Calculated properties

Within HSE06-D3(BJ)//r2SCAN+rVV10, the etch step (*O)3SiF + HF(g) + H2O(g) → (*O)2SiF2 + *OH + H2O(g) (HF breaking the Si-O back bond, with H2O as the proton's relay) on a-SiO2 surface, OH coverage 4.1 nm⁻² (initial bond lengths at one Si site: Si–F 1.58 Å, Si–O 1.60, 1.61, 1.63 Å, cell area 1.45 nm²) (remark: not checked against measurements; one patch of a glass that a learned potential made; one site of one small amorphous model; the reference surface relaxed to a lower form; the surface is metastable, as it has a lower form) is found to have a ΔE_co-ads of the two molecules prior to reaction (negative means binding) of -1.13 eV, an energy of reaction between the separated reactants and the separated products of -1.30 eV, a reaction energy from the separated reactants to the adsorbed products, before desorption of -1.97 eV and a product desorption energy of 0.67 eV.